amorphous MoO3 with 4.1 OH per nm² (a model of molybdenum's native oxide), carrying the product of O-H* + Ru(acac)2(CO)2 → O-Ru(acac)(CO)2* + Hacac, reaction Ru(acac)(CO)2* + H2 → RuH(CO)2* + Hacac, 1.46 nm² supercell / r2SCAN+rVV10 (remark: one patch of a glass that a learned potential made; the precursor's own reaction is doubtful) / bond distance of the new Ru-H bond in the final state 1.54 Å
Mo(110)-(2×1)-O (0.5 ML, threefold hollow sites), MoO2Cl2 adsorbed on a full inhibitor layer of butanethiol (bound by BuSH → C4H9S* + ½ H2; 5.0 per nm²), 10 Pa gas pressure, 1.82 nm² cell / transition-state theory on optB88-vdW//r2SCAN+rVV10 (remark: not checked against measurements; with estimated vibrations) / log10 θ_mol,eq (fractional, non-reactive) at 400 °C -7.5
bare TiN(100) slab, reaction [C2H5S]* + Ru(tmm)(CO)3 → [C2H5S]Ru(tmm)(CO)2* + CO (Ru(tmm)(CO)3 = tricarbonyl(trimethylenemethane)ruthenium) at a full inhibitor layer of diethyl sulfide (bound by Et2S → C2H5S* + C2H5*; 2.2 per nm²), less one molecule per cell,, 10 Pa gas pressure, 1.78 nm² cell / transition-state theory on rev-vdW-DF2//r2SCAN+rVV10 (remark: not checked against measurements; a spectator ligand has slipped on or left its metal; an unconfirmed saddle; the top may be a constrained point on the way into the layer; with estimated vibrations) / base-10 logarithm of the unimolecular rate constant from the adsorbed state in s⁻¹ at 250 °C -2.4
bare (0001) face of ruthenium, reaction SiH(NMe2)3 → Si(NMe2)3* + H* (SiH(NMe2)3 = tris(dimethylamino)silane) at a full inhibitor layer of butanethiol (bound by BuSH → C4H9S* + ½ H2; 5.7 per nm²), 1.57 nm² supercell / optB88-vdW//r2SCAN+rVV10 (remark: not checked against measurements; from a constrained structure, not a true saddle; the inhibitors move aside, over an unknown barrier) / transition-state energy relative to the separated reactants 5.38 eV / transition-state energy relative to the adsorbed state 6.10 eV
bare (100) face of copper, MoCl5 adsorbed on a full inhibitor layer of butanethiol (bound by BuSH → C4H9S* + ½ H2; 5.9 per nm²), 10 Pa gas pressure, 1.01 nm² cell / transition-state theory on r2SCAN+rVV10 (remark: not checked against measurements; each molecule is taken to wait as the bound ion; the adsorbed precursor is ionized, so this holds only at about one per cell; with estimated vibrations) / log10 θ_mol,eq (fractional, non-reactive) at 400 °C -3.1
amorphous HfO2 with 6.7 OH per nm², reaction O-H* + Hf(NMe2)4 → O-Hf(NMe2)3* + HNMe2 (Hf(NMe2)4 = tetrakis(dimethylamido)hafnium) at a full inhibitor layer of pinacolborane (bound by HBpin + H* → BC6H12O2* + H2; 3.3 per nm²), less one molecule per cell,, 1.19 nm² cell / r2SCAN+rVV10 (remark: a surface atom is drawn up, over an unknown barrier; an unconfirmed saddle; one patch of a glass that a learned potential made) / Bader charge of the reacting O atom at the transition state -1.30 e / Bader charge of the reacting H atom at the transition state 0.55 e / Bader charge of the reacting Hf atom at the transition state 2.48 e / Bader charge of the reacting N atom at the transition state -1.24 e
amorphous SiO2 film surface with an areal OH density of 4.1/nm², reaction C4H11O2Si* + H2O → C4H12O3Si + H* at a full inhibitor layer of butyltrihydroxysilane (bound by Si(nBu)(OH)3 + H* → SiC4H11O2* + H2O; 2.8 per nm²), 10 Pa gas pressure, 1.45 nm² cell / transition-state theory on HSE06-D3(BJ)//r2SCAN+rVV10 (remark: r2SCAN+rVV10 missed its lab check on layers' densities and losses; one patch of a glass that a learned potential made; the slab has a lower form) / Arrhenius Ea of the reaction from the adsorbed state at 250 °C 1.66 eV / base-10 logarithm of the unimolecular rate constant from the adsorbed state in s⁻¹ at 250 °C -4.6 / log10 of the reverse rate constant in s⁻¹ at 250 °C 1.5 / Arrhenius activation energy for product desorption into the gas phase at 250 °C 1.19 eV / log10[k_des(product) (s⁻¹)] at 250 °C 8.4 / log10 of the reactive uptake coefficient at 250 °C -14.5
bare (110) face of tungsten, reaction Mo(cht)(CO)3 → Mo(cht)(CO)2* + CO* (Mo(cht)(CO)3 = tricarbonyl(cycloheptatriene)molybdenum) at a full inhibitor layer of butanal (bound by butanal → C4H7O* + ½ H2; 4.0 per nm²), less one molecule per cell,, 10 Pa gas pressure, 1.48 nm² cell / transition-state theory on rev-vdW-DF2//r2SCAN+rVV10 (remark: not checked against measurements; a higher saddle may lie on the way; from a constrained structure, not a true saddle; the inhibitors move aside, over an unknown barrier; with estimated vibrations) / Arrhenius Ea of the reaction from the adsorbed state at 250 °C 0.73 eV / base-10 logarithm of the unimolecular rate constant from the adsorbed state in s⁻¹ at 250 °C 6.4 / log10 of the gross forward rate per site in s⁻¹ at 250 °C, not corrected for the reverse reaction 4.1